C38H16Cl8O4S4 (space group P-1) / r2SCAN+rVV10 / calculated electronic band gap: 0.06 eV